{"compound": "γ-TiCu", "space_group": "P4/nmm", "system": "(110) surface, 8.8 Å film", "method": "DFT-r2SCAN", "specific surface energy [J m⁻²]": 2.01}
{"compound": "MnNiTi₂O₆", "space_group": "R3", "system": "substitutional vanadium on the titanium site (site 1 of 2), 1 in 8", "method": "DFT-PBEsol", "remark": "not the ground state", "substitutional energy [eV]": 1.90}
{"compound": "WMoS2Se2", "space_group": "P3m1", "system": "neutral Se interstitial, 24-atom cell, from the pure elements", "method": "DFT (LDA)", "remark": "doubtful: it includes the strain energy of another functional's geometry", "defect formation enthalpy ΔH_f [eV]": 2.48}
{"compound": "YLaSiGeO7", "space_group": "P1", "method": "DFT-PBE", "remark": "doubtful: it includes the strain energy of another functional's geometry", "formation energy per atom [eV atom⁻¹]": -2.91}
{"compound": "Mo₂SiGe", "system": "(100)-oriented film, about 10 Å thick", "method": "DFT-r2SCAN", "N(E) within ~0.2 eV of E_F [states/eV per atom]": 0.698}
{"compound": "Ga4Te2SeS", "space_group": "P3m1", "method": "PBE+D3(BJ)", "average volume per atom [A^3/atom]": 26.4}
{"compound": "HgCd2SeTe2", "space_group": "I-4m2", "system": "(100) surface, 9.2 Å film", "method": "revPBE+D3", "remark": "doubtful: it includes the strain energy of another functional's geometry", "specific surface energy [J m⁻²]": 0.29}
{"compound": "ScNbSe4", "space_group": "P2/m", "system": "sheet, 1 layer", "method": "rev-vdW-DF2", "energy of cleavage [J m⁻²]": 0.40}